## P21/c monoclinic phase of Hf0.5Zr0.5O2 with Mg dopants at 3.12% of cation sites and charge-neutralizing O vacancies at 1.56% of sites, on a (001) polar-phase template at +1% epitaxial strain, in its own energetically favored orientation, one Zr16Hf15MgO63 quasirandom configuration
LDA results
remark: not checked against measurements
shortest edge of the pseudocubic cell: 5.046 Å
middle edge of the pseudocubic cell: 5.192 Å
longest edge of the pseudocubic cell: 5.240 Å

## tetragonal (P42/nmc) Hf0.5Zr0.5O2, clamped to the polar phase's (101) plane at -3% biaxial strain, in its own lowest orientation, one quasi-random Hf16Zr16O64 cell
LDA results
remark: not checked against measurements
shortest edge of the pseudocubic cell: 4.847 Å
middle edge of the pseudocubic cell: 5.050 Å
longest edge of the pseudocubic cell: 5.130 Å